First-principles data

DFT (PBEsol) gives monoclinic CoNi3Si4 (space group Pm, monoclinic) a mean distance from the Si site to its first shell of neighbours of 2.366 Å. MEAM (force field) gives rock-salt TiN (space group Fm-3m) (-3% uniaxial strain along [001]) (remark: without LO-TO splitting) a highest zone-center phonon frequency of 582 cm⁻¹. r2SCAN meta-GGA gives Ni2Cu2N (space group P4/mmm) a formation energy of 0.21 eV per atom. RPBE gives cubic Sc3PbC (space group Pm-3m, cubic) a bulk modulus of 89 GPa. DFT (PBEsol) gives orthorhombic PbZrO3 (space group Pnma, orthorhombic) a calculated smallest direct gap of 2.608 eV. Experiment gives SrSnO3 (perovskite, Pnma) a density of 6.434 g/cm³ (from unit-cell volume). DFT (PBE) predicts that cubic perovskite SrSnO3 has a density of 6.119 g/cm³, a mean distance to the nearest neighbour of 2.221 Å, a lattice constant a of 4.102 Å and a mean distance from the Sn site to its 6 nearest neighbours of 2.051 Å. WC gives orthorhombic Sn2FeNbO6 (space group Pmm2, orthorhombic) a largest spin moment on one atom of 3.798 μB. HSE06@PBE gives In2GaP3 (space group Imm2) (+3.38% shear strain between [010] and [100]) a calculated smallest direct gap of 1.575 eV. r2SCAN meta-GGA gives tetragonal Zr2Ir (space group I4/mcm, tetragonal) (-0.5% isotropic strain within the (001) plane) a density of states within about 0.2 eV of the Fermi level of 0.959 states/eV per atom, an energy relative to the unstrained cell of 0.962 meV/atom and a mean in-plane stress, positive in tension of -1.564 GPa. r2SCAN meta-GGA gives K2ZnMnF7 (space group Imma) a calculated gap between filled and empty bands at the mesh's k-points, which can be wider than the band gap (0 if under 0.1 eV) of 0.62 eV. SevenNet-l3i5 (machine-learned potential) predicts that monoclinic InGa2AlO6 (space group Cm, monoclinic) (remark: without LO-TO splitting) has a highest zone-center phonon frequency of 762 cm⁻¹. HSE06@PBE predicts that GeSiO4 (space group Cmmm) has a calculated band gap of 4.63 eV.